Simulation summary

Calculations on orthorhombic Zr2ScN2 (Immm) with r2SCAN yield a mean atomic volume of 15 Å³ per atom. Calculations on Zr35Ga (P-6m2) (no spin) with r2SCAN yield a mean atomic volume of 23 Å³ per atom. Calculations on LaCu3Se3 (P-31m) with r2SCAN yield a density ρ of 6.34 g/cm^3, an energy relative to the most stable decomposition products of 36 meV atom⁻¹ and an atomisation energy per atom of 4.23 eV per atom. Calculations on InGaTeSe (P-6m2) with HSE06 yield a calculated E_gap of 1.1 eV. With r2SCAN, we obtain for orthorhombic SnRh2Sb (Pmc21) an E_form of -0.6 eV per atom. With r2SCAN+U, we obtain for MgCoGe2O6 (C2/c) an elastic shear modulus of 66 GPa and an E of 170 GPa. Calculations on GdMnO4 (I41/amd) with r2SCAN+U yield a mean atomic volume of 14 Å³ per atom. Calculations on orthorhombic Zn5Te4S (Imm2) with HSE06 yield a mean atomic volume of 27 Å³ per atom. With r2SCAN, we obtain for the (130) orthorhombic Nb2TbN4 surface (Cmcm) a surface energy of 1.3 J m-2. Calculations on tetragonal Os2USi2 (I4/mmm) with r2SCAN yield a mean atomic volume of 17 Å³ per atom. With r2SCAN, we obtain for Sc4V2O9 (P-3c1) a mean atomic volume of 11 Å³ per atom. Calculations on the (001) surface of scheelite-type YAsO4 (I41/a) with r2SCAN+rVV10 yield a surface energy of 1.1 J m-2.